Simulation summary

Task: estimate the r²SCAN+rVV10 result for cubic ZrN(100) deposited on tetragonal Sr<sub>4</sub>As<sub>2</sub>O(001).
Answer: shortest film–substrate distance 2.70 Å and interface dipole potential 0.226 eV

Task: estimate the r²SCAN+rVV10 result for cubic TiC(100) deposited on orthorhombic Rb<sub>2</sub>S<sub>3</sub>(110).
Answer: shortest film–substrate distance 1.78 Å and interface dipole potential 1.10 eV

Task: estimate the r²SCAN+rVV10 result for cubic K<sub>3</sub>AuO(100) deposited on orthorhombic AlGaN<sub>2</sub>(100) [wurtzite (11-20)].
Answer: shortest film–substrate distance 1.82 Å

Q: What does r²SCAN+rVV10 give for orthorhombic MoP<sub>2</sub>(021) deposited on cubic CdTe(110)?
A: The shortest film–substrate distance is 2.55 Å and the interface dipole potential is 0.301 eV.

Task: estimate the r²SCAN+rVV10 result for hexagonal Zn(0001) deposited on orthorhombic GeS(100).
Answer: shortest film–substrate distance 2.75 Å and interface dipole potential 0.135 eV

Q: What does r²SCAN+rVV10 give for Fm-3m Ag(111) on I4/mmm Ba2ZnN2(110), fit 4?
A: The shortest film–substrate distance is 2.54 Å and the interface dipole potential is 2.16 eV.

Task: estimate the r²SCAN+rVV10 result for hexagonal PtSn(10-11) deposited on orthorhombic RuP<sub>2</sub>(101).
Answer: shortest film–substrate distance 2.23 Å and interface dipole potential -0.277 eV

Task: estimate the r²SCAN+rVV10 result for cubic V(110) deposited on rhombohedral InSe(0001).
Answer: shortest film–substrate distance 2.40 Å and interface dipole potential -0.0475 eV

Q: What does r²SCAN+rVV10 give for hexagonal Lu(0001) deposited on hexagonal MoS<sub>2</sub>(0001), fit 2?
A: The shortest film–substrate distance is 2.56 Å and the interface dipole potential is -1.46 eV.

Task: estimate the r²SCAN+rVV10 result for P63/mmc Ti2AlC(0001) on Fm-3m Cs2PtCl6(111).
Answer: shortest film–substrate distance 2.41 Å and interface dipole potential -0.303 eV

Task: estimate the r²SCAN+rVV10 result for hexagonal Re(0001) deposited on orthorhombic MgTi<sub>2</sub>O<sub>5</sub>(001).
Answer: shortest film–substrate distance 2.03 Å and interface dipole potential 0.655 eV

Q: What does r²SCAN+rVV10 give for hexagonal Ta<sub>4</sub>AlC<sub>3</sub>(0001) deposited on cubic Mg<sub>2</sub>Si(111)?
A: The shortest film–substrate distance is 2.64 Å and the interface dipole potential is 2.06 eV.

Task: estimate the r²SCAN+rVV10 result for Im-3m Na(100) on P-3m1 Sc2C(0001), fit 2.
Answer: shortest film–substrate distance 3.36 Å and ΔΦ (Na relative to Sc<sub>2</sub>C) -1.58 eV

Task: estimate the r²SCAN+rVV10 result for hexagonal MoP(10-11) deposited on orthorhombic Cu<sub>2</sub>CdSiSe<sub>4</sub>(110).
Answer: shortest film–substrate distance 2.33 Å and interface dipole potential 0.0560 eV

Task: estimate the r²SCAN+rVV10 result for cubic LaSe(100) deposited on cubic BeS(100).
Answer: shortest film–substrate distance 2.20 Å and interface dipole potential -1.05 eV

Q: What does r²SCAN+rVV10 give for hexagonal Re(10-10) deposited on cubic AgI(111)A, fit 3?
A: The shortest film–substrate distance is 2.76 Å and the interface dipole potential is -0.105 eV.

Q: What does r²SCAN+rVV10 give for hexagonal CuS(0001) deposited on TaN(11-20) [P-6m2]?
A: The shortest film–substrate distance is 1.96 Å.

Q: What does r²SCAN+rVV10 give for Pm-3m SrMg(100) on I4/mcm Ba3SiO5(112)?
A: The shortest film–substrate distance is 1.95 Å and the interface dipole potential is 3.35 eV.

Q: What does r²SCAN+rVV10 give for orthorhombic NiSi(001) deposited on TiO<sub>2</sub>(100) [P4<sub>2</sub>/mnm]?
A: The shortest film–substrate distance is 1.67 Å and the interface dipole potential is -0.816 eV.

Task: estimate the r²SCAN+rVV10 result for P-3m1 Cs2PtC2(10-10) on Fd-3m Si(111), fit 4.
Answer: shortest film–substrate distance 3.69 Å

Task: estimate the r²SCAN+rVV10 result for cubic PrPt<sub>2</sub>(100) deposited on monoclinic NdS<sub>2</sub>(100).
Answer: shortest film–substrate distance 2.44 Å and interface dipole potential -0.478 eV

Task: estimate the r²SCAN+rVV10 result for Fm-3m Au(111) on Fm-3m K2S(111).
Answer: shortest film–substrate distance 3.14 Å and interface dipole potential 2.01 eV

Q: What does r²SCAN+rVV10 give for cubic NbIr<sub>3</sub>(100) deposited on trigonal ZrSe<sub>2</sub>(0001)?
A: The shortest film–substrate distance is 2.44 Å and the interface dipole potential is -0.157 eV.

Task: estimate the r²SCAN+rVV10 result for cubic Ag(110) deposited on orthorhombic LaGaO<sub>3</sub>(100).
Answer: shortest film–substrate distance 2.36 Å and interface dipole potential 0.350 eV